DFT results

Cr$_{3}$KO$_{8}$ (P$\bar{1}$, no. 2), neutral vacancy on the O sublattice (VO) (site 1 of 3), 36-atom cell, from the pure elements; r2SCAN+rVV10; formation energy 4.21 eV
Al$_{2}$CoCu (110) surface (Fm$\bar{3}$m, no. 225), 4.1 Å film; DFT (r2SCAN); surface energy 1.66 J/m2
ordered Hf$_{0.5}$Ti$_{0.5}$Se$_{2}$ (110) surface (Imma, no. 74), 7.7 Å film; GAM (remark: doubtful: it includes the strain energy of another functional's geometry); surface energy 0.22 J/m2
Co5Ni (P-62m); PET-OMat-S (machine-learned potential); elastic constant C44 81.89 GPa; Poisson's ratio (Hill average) 0.243; longitudinal speed of sound in a polycrystal 5.559 km/s; transverse speed of sound in a polycrystal 3.238 km/s; elastic Debye temperature 484.2 K
V5Cr4Ni (P4/mmm); PET-OMat-S (machine-learned potential); formation energy -0.08 eV/atom
Co$_{2}$PtY$_{5}$ (Fmmm, no. 69), neutral Pt-on-Co antisite defect (PtCo), 32-atom cell; hybrid DFT (HSE06); density of states within about 0.4 eV of the Fermi level 0.672 states/eV per atom
GeSi$_{5}$ (010) surface (Pmn2$_{1}$, no. 31), 11.6 Å film, hydrogen-capped; PET-OMAD-S (machine-learned potential); surface energy relative to the bulk and H2 molecules 0.229 J/m²
Hf$_{4}$MnRh$_{3}$ (110) surface (P4/mmm, no. 123), 11.4 Å film; HISS (remark: doubtful: it includes the strain energy of another functional's geometry); surface energy 1.90 J/m2
C2 Ge1 S1 Zr4 (P-6m2), (11-20) face, 6.7 Å thick film; WC (remark: doubtful: it includes the strain energy of another functional's geometry); surface energy 2.38 J/m2
V2CuPtPd12 (I4/mmm); PET-OMAD-S (machine-learned potential); formation energy -0.19 eV/atom
Cu$_{9}$SbSn$_{2}$ (C2/m, no. 12), Zn on the Cu site (ZnCu) (site 1 of 4), 1 in 36; DFT (r2SCAN); lattice constant a 5.462 Å; lattice constant b 5.462 Å; lattice constant c 11.79 Å; mean distance from the doped site to its 12 nearest neighbours 2.729 Å; change in volume per atom 0.599 %
ordered Sc$_{0.625}$In$_{0.375}$N (P2/m, no. 10), neutral vacancy on the N sublattice (VN) (site 2 of 4), 32-atom cell, from the pure elements; PET-MAD-S 1.6 (machine-learned potential); formation energy 2.43 eV